crystal; symmetry; system; functional; result
YScGa; Pnma; (001) surface, 8.2 Å film; r²SCAN+SOC; density of states within about 0.2 eV of the Fermi level 1.102 states/eV per atom
BaYBSe4; P21/m; -; DFT (PBEsol); "calculated widest gap near the Fermi level 1.200 eV; calculated gap between filled and empty levels 1.200 eV"